Ta3In [P4/mmm], -2.4% biaxial strain in the (100) plane by rev-vdW-DF2 → wavenumber of the lowest-lying optical phonon at the Brillouin zone centre (negative if imaginary) 106.1 1/cm
VMgSi [P4/nmm], at 4 GPa by r2SCAN meta-GGA → atomic volume 15.6 Å³ per atom